Computed values

1. FeCo₂Ga₄ (#139): r2SCAN (remark: doubtful) magnetization M 0.03 Bohr magnetons per atom
2. RuInO₄ (#13): HSEsol (remark: not the ground state) max. atomic spin moment ms 1.700 Bohr magnetons
3. YNbN₂O (#26), (0 1 0) slab, 18.5 Å film: HSE06 theoretical electronic band gap 3.09 eV
4. Ag₂CuNTe₄ (#113): LDA E_f 0.29 eV atom⁻¹
5. Al₆P₂AsSb₃ (#156), neutral Al vacancy (next to 3 P and 1 Sb), 48-atom cell: r2SCAN theoretical largest Eg near the Fermi energy 0.751 eV, theoretical ε(lowest unoccupied) − ε(highest occupied) 0.000 eV
6. Mn4FePtNi4 (P4/m), (110) surface, 4.7 Å film: PBEsol work function φ 4.08 eV
7. MgV2Cl6 (C2/m), neutral Cl vacancy (next to 2 Mg and 1 V), 27-atom cell, from the pure elements: HSE06+D3(BJ) (remark: not the ground state; doubtful: it includes the strain energy of another functional's geometry) defect formation enthalpy ΔHf 4.76 eV
8. ScTiCu4Al2 (I41/amd), (110) surface, 4.3 Å film: r2SCAN theoretical electronic band gap 0.00 eV
9. Sn7Ge6Si3 (Pm), neutral Sn-on-Si antisite (site 1 of 3), 32-atom cell: HISS theoretical ε(lowest unoccupied) − ε(highest occupied) 0.000 eV
10. LiCN₄H₂O, B incorporated on the C sublattice in a sheet, 1 in 4: PBEsol (remark: doubtful) ionisation energy 5.12 eV
11. NbMoS₃Se (#8): rVV10 cell volume per atom 19.9 Å³ per atom
12. NbPd₆Zn (#123), neutral Pd vacancy (next to 2 Nb, 8 Pd and 2 Zn), 32-atom cell, from the pure elements: r2SCAN+rVV10 defect formation enthalpy ΔHf 2.01 eV
13. Cu₃AsS₄ (#121), Ga incorporated on the As sublattice, 1 in 5: SOGGA N(E) within ~0.4 eV of EF 0.369 states/eV per atom
14. NbRu₃, (0001)-cut slab, about 9 Å thick: mTASK work function φ 3.79 eV
15. Li₃SmBi₂ (#164), (112̄0) slab, 9.4 Å film: PBEsol work function φ 3.89 eV
16. Hf6PtAl2 (P-62m), Ge substituting for Al, 1 in 6: HSE06 N(E) within ~0.4 eV of EF 0.566 states/eV per atom